Computed values

amorphous In-Ga-Zn oxide (In:Ga:Zn = 2:2:1), Ga atom (bonded to 5 O; 3.86 Å from the defect) at interstitial H (charge -1; as H on metal; nearest metals In at 1.7 Å, In at 3.1 Å, In at 3.2 Å, Ga at 3.4 Å and Ga at 3.5 Å) by HSE06 on r2SCAN geometries (remark: such values missed their lab check; a learned potential made the glass; usually not the lowest form at this charge; includes a lasting rearrangement of the glass) => nuclear quadrupole coupling constant C_Q of ⁷¹Ga 15.9 MHz